Computed values

## isolated neutral W–Pt atom pair, lowest electronic state found, spin-unrestricted
scalar-relativistic Hartree-Fock results
remark: unlike r2SCAN's
excess of α over β electrons at an interatomic distance of 0.5 Å: 0.00
excess of α over β electrons at an interatomic distance of 0.7 Å: 6
excess of α over β electrons at an interatomic distance of 1.1 Å: 6
excess of α over β electrons at an interatomic distance of 1.5 Å: 4
excess of α over β electrons at an interatomic distance of 1.8 Å: 4

## GaInO4Zn [#10], V_{Ga}, Ga and Zn ordered in rows, charge 0, spin 1/2, about C1 symmetry, nucleus: In with 6 O at 2.13 to 2.22 Å, 4.74 Å from the atom with the most spin
PBEsol on HSE06 geometries results
remark: the state is in doubt
local spin population from Voronoi analysis: 0.000 electrons

## an isolated pair of neutral K and Ta atoms, lowest electronic state found, relative to the separate atoms
scalar-relativistic PBE0 results
remark: not checked against measurements
potential energy of interaction with the atoms 0.3 Å apart: 7983.7 eV
potential energy of interaction with the atoms 0.35 Å apart: 5326.8 eV
potential energy of interaction with the atoms 0.4 Å apart: 3667.0 eV
potential energy of interaction with the atoms 0.45 Å apart: 2567.9 eV
potential energy of interaction with the atoms 0.5 Å apart: 1837.2 eV
potential energy of interaction with the atoms 0.6 Å apart: 1010.8 eV

## electron-induced loss of a singly charged bromine cation from gas-phase SiHFBrI leaving neutral SiHFI and 2 free electrons
CCSD(T)//ωB97X-D3(BJ) results
remark: not checked against measurements
thermochemical reaction threshold ΔE(0 K): 15.65 eV

## amorphous ternary oxide containing indium and gallium in a mole ratio of 1 to 2, In atom (bonded to 6 O; 3.86 Å from the defect) at interstitial H (charge -1; as H on metal; nearest metals Ga at 1.5 Å, Ga at 2.2 Å, Ga at 2.8 Å, Ga at 3.1 Å and Ga at 3.7 Å)
r2SCAN meta-GGA results
remark: not checked against measurements; a learned potential made the glass; usually not the lowest form at this charge; includes a lasting rearrangement of the glass; without the cell's charged background, about 0.2 eV higher per unit of positive charge; with the core hole its sign may differ
In 1s XPS binding energy shift (initial-state approximation) referenced to the mean of all In sites in the defect-free film: -0.76 eV
initial-state ΔBE(In 1s) vs. the same atom without the defect: -0.19 eV

## TaNiB [Cmcm], r2SCAN structure, axes c < a < b
r2SCAN + Boltzmann transport with a constant mean free path results
remark: this method missed its lab check; a component's sign depends on the scattering that is assumed; the bands' parts of the mean Hall coefficient nearly cancel, so unequal scattering could change even its sign; so anisotropic that a polycrystal's value can lie far from the mean
ordinary Hall coefficient for B ∥ a and ω_cτ ≪ 1 at 295 K (R_H < 0 for electrons): 1.72 ×10⁻¹⁰ m³/C
ordinary Hall coefficient for B ∥ b and ω_cτ ≪ 1 at 295 K (R_H < 0 for electrons): 3.80 ×10⁻¹⁰ m³/C
295 K low-field ordinary Hall coefficient (B along c, electrons negative, holes positive): -1.60 ×10⁻¹⁰ m³/C
directional mean of the ordinary Hall coefficient for ω_cτ ≪ 1 at 295 K (R_H < 0 for electrons): 1.30 ×10⁻¹⁰ m³/C

## gas-phase reaction TaBr5 + NH3 → TaBr4(NH2) + HBr
transition-state theory on PBE0-D3(BJ) results
remark: not checked against measurements; the barrier from the reactants' complex may be much higher
log10 k_eff (s⁻¹) per molecule at 100 Pa co-reactant pressure and 200 °C: -0.6
log10 k_eff (s⁻¹) per molecule at 100 Pa co-reactant pressure and 300 °C: -0.1
log10 k_eff (s⁻¹) per molecule at 100 Pa co-reactant pressure and 400 °C: 0.3

## AlPt [#198], Pt_{i}, in an open site, not as a dumbbell, lowest such form found
r2SCAN meta-GGA results
ΔV_rel, 128-site supercell: 26.6 Å3
Bader charge of the Pt interstitial: -1.82 e

## short-circuited Ru(0001)/Hf0.5Zr0.5O2(111)/Ru(0001) capacitor with a polar Pca2_1 film, 6 cation planes thick, ordered alloy, hcp Ru strained to fit the film, abrupt single-domain model, polarization counted from cubic fluorite, with 1/2 O removed and 1/2 F added for each outermost cation at its top interface, polarized away from the top interface
PBEsol with a finer k-mesh on r2SCAN+rVV10 geometries results
remark: the same calculation in HSE06 missed its lab check
n-type Schottky barrier with polarisation pointing away from the interface: 1.35 eV
electron injection barrier at the electrode to which the polarization points: 1.75 eV
hole barrier Φ_h at the interface with negative bound polarization charge: 2.66 eV
hole injection barrier at the electrode to which the polarization points: 2.25 eV

## gaseous SnF2Br2, name: dibromodifluorotin
ωB97X-D3(BJ) results
Hirshfeld partial charge on tin: 0.67 e
Hirshfeld partial charge on each fluorine atom: -0.27 e
Hirshfeld partial charge on each bromine atom: -0.07 e

## porous OSG (SiCOH) with CH3/Si = 2/3 (Si27C18O45H54 cell), one HCl molecule
r2SCAN on r2SCAN+rVV10 geometries results
remark: not checked against measurements; the glass is a bond-switching model
binding energy at the deepest site in the host (free gas as zero, negative if bound, median across 5 cells): -0.27 eV

## amorphous SiO2 surface with an OH density of 4.1 nm⁻², MoCl5 adsorbed on a full inhibitor layer of pinacolborane (bound by HBpin + H* → BC6H12O2* + H2; 2.8 per nm²), less one molecule per cell,, 1.45 nm² cell, gas at 10 Pa
transition-state theory on rev-vdW-DF2//r2SCAN+rVV10 results
remark: not checked against measurements; one patch of a glass that a learned potential made; the slab has a lower form; with estimated vibrations
log10 θ_eq of the intact molecule at 400 °C, neglecting reactions: -8.6

## ordered In0.75Al0.25As [#215], Mo_{i}, an ordered alloy
r2SCAN+rVV10 with HSE06 band edges results
remark: a lower state may be missing; a charge may not be stable; an unsure finite-size correction
E_ZPL (electron capture, initial charge +3): 0.86 eV
Franck–Condon relaxation energy on electron trapping by the +3 charge state: 0.16 eV
mean energy of the phonons coupled to electron capture by a center of charge +3: 27 meV
lower limit on the Huang–Rhys factor for electron capture by a center of charge +3: 6.0
classical electron capture barrier ΔE_b (initial charge +3): 0.75 eV
full width at half maximum of the emission band at 300 K for electron capture at charge +3: 0.22 eV

## hydroxylated α-Al2O3(0001), with 15.3 bridging OH per nm², reaction O-H* + RuCp2 → O-Ru(C5H5)* + CpH (first ligand exchange), 1.37 nm² cell
r2SCAN+rVV10 results
ZPE(TS) − ZPE(adsorbed state): -0.06 eV
zero-point energy correction to the transition-state energy relative to the separated reactants: -0.04 eV
ZPE correction to the adsorption energy of the unreacted adsorbed state: 0.02 eV
difference in zero-point energy between the separated products and the separated reactants (products minus reactants): -0.08 eV

## rutile TiO2 codoped with 1 Be_Ti and 2 Sb_Ti per 8 f.u., lowest arrangement found, stress-free, space group P1, the ideal rutile cell's axes a ≤ b
DFT-LDA results
remark: the same calculation in r2SCAN+rVV10 missed its lab check; the rutile cell is partly reconstructed; the cell is polar, so this may be a frozen ferroelectric's response; undoped rutile TiO2 comes out much too soft
soft phonon frequency for polarization along a: 99 cm^-1
wavenumber of the soft transverse optical phonon polarised along b: 116 cm^-1
frequency of the c-polarised soft phonon: 158 cm^-1
fractional soft-mode contribution to ε_ion along a: 0.18
ratio of the soft-mode dielectric strength to the ionic permittivity along b: 0.11
ratio of the soft-mode dielectric strength to the ionic permittivity along c: 0.17

## the reaction cyclo[CH2CH2CH2CH2CH]* → cyclo[CH2CH2CH2CHCH]* + H* on Si-terminated TiSi(210) (axes b < c < a)
r2SCAN+rVV10//rev-vdW-DF2 results
remark: the same calculation in rev-vdW-DF2 missed its lab check
intrinsic activation energy of the surface step, from the adsorbed reactant: 0.59 eV